Computed values

Within CCSD(T)//ωB97X-D3(BJ), the protonolysis reaction HfF4 + HN(CH3)2 → Hf(N(CH3)2)F3 + HF in the gas phase (remark: the same calculation in ωB97M-V missed its lab check on transition metals' reaction enthalpies) is found to have a 298 K reaction enthalpy of 95.8 kJ/mol.